CuSr₂O₃ in Immm, Cl substituting for O (next to 2 Cu), 1 in every 15 substituted / r2SCAN / N(E) within ~0.4 eV of E_F: 0.156 states/eV per atom
RhKCs₂Cl₆ in Fm-3m / PBEsol / theoretical largest spacing between adjacent energy levels near the Fermi level: 1.651 eV / theoretical energy of the lowest unoccupied state relative to the highest occupied state: 1.651 eV
OsRuSrO₆ (11-20) in P312, 5.3 Å thin film / HSE06 / theoretical smallest valence-to-conduction band gap at the same k-point: 1.647 eV / largest atomic spin magnetic moment: 0.426 μB
Nb2O2F3 in C2/c / r2SCAN / N(E) within ~0.4 eV of E_F: 0.380 states/eV per atom
SnCd₂GeAs₄ (100) in I-4, 6.0 Å thin film / HSE06 / ionization energy: 4.9 eV
GaAl2N2As in P1 / MS-PBEl / N(E) within ~0.4 eV of E_F: 0.058 states/eV per atom
Ba2Ir2BGe2 in C2/m / r2SCAN-L (remark: doubtful: it includes the strain energy of another functional's geometry) / enthalpy of formation: -0.7 eV atom⁻¹
skippenite (Bi₂Se₂Te), Al substituting for Bi, 1 in every 14 substituted / r2SCAN+rVV10 / substitutional energy: -0.6 eV
AuAgY₂Ba₂Te₆ in Amm2 / PET-OMat-S (machine-learned potential) / average volume per atom: 33 Å^3/atom
MgLa2Y in I-4m2, neutral O interstitial, 36-atom cell, from the pure elements / HSE06 (remark: doubtful: it includes the strain energy of another functional's geometry) / defect formation energy: -5.7 eV
CuPtBa in P-6m2, Sr substituting for Ba, 1 in every 8 substituted / PET-OMat-S (machine-learned potential) / substitutional energy: -0.2 eV
Ag3PTe4 in Pmn21 / PET-OMat-S (machine-learned potential) / Voigt–Reuss–Hill shear modulus: 10.72 GPa / modulus of elasticity (Hill average): 29.37 GPa / maximum phonon frequency at Γ (simulation cell): 289.8 cm-1 / Poisson's ratio (Hill): 0.369 / polycrystalline longitudinal elastic wave velocity v_l: 2.997 km s⁻¹ / polycrystalline transverse sound velocity: 1.365 km s⁻¹
Lu₂Ge₂O₇ in C2/m / r2SCAN+D3(BJ) / CBM effective mass: 0.41 m₀
NbPbO₃ in Pm-3m, neutral Pb vacancy, simulation box of 40 atoms / WC / N(E) within ~0.4 eV of E_F: 0.310 states/eV per atom
Al₆As₅N in P31m / HSE06 / theoretical energy gap: 1.6 eV
AlLiS₂ in R3m / r2SCAN / c44: 4.02 GPa / Poisson's ratio (Hill): 0.357